DFT results

Formula & Symmetry & Case & Theory & Theoretical bandgap energy [eV] & experimental value \\
\hline
SrCaPt3Zn & R3m & +1.5% uniaxial strain along [1-100], other dimensions held & HSE06 hybrid DFT & 0.00 & - \\
Ga2AlPSb2 & I-4m2 & on the lattice of Ga2AlPAs2 & OFR2 & 0.53 & - \\
LuAl2Si2 & P-3m1 & -0.8% biaxial strain in the (0001) plane & PBEsol+D3 & 0.00 & - \\
wurtzite InN & - & - & B3PW91 & 0.93 & band gap 0.69 eV \\
rhombohedral MoB2 & - & - & HSE12s & 0.00 & MoB2 (hexagonal, P6/mmm): band gap 0 eV (metallic, no gap) \\
Nb3TiC2Ge2 & P3m1, #156 & - & GGA-PBEsol & 0.00 & - \\
WHfTiO6 & P1, #1 & - & HSE06 hybrid DFT & 1.44 & - \\
B2PAs & Pmc21, #26 & +2.4% biaxial strain in the (001) plane & HSE06 hybrid DFT & 1.38 & - \\
CsRbMg3SiAs4 & P2, #3 & +3% shear strain between [010] and [100] & MS0 & 1.58 & - \\
Cs2KCo3Se6 & C2/m, #12 & -1.2% biaxial strain in the (100) plane & HSE06 hybrid DFT & 1.52 & - \\
MgGaAlS3Te & P1, #1 & - & LAK & 2.84 & - \\
La2Zn2PSbO2 & P4mm, #99 & -1.5% uniaxial strain along [100] & HSE06 hybrid DFT & 0.78 & - \\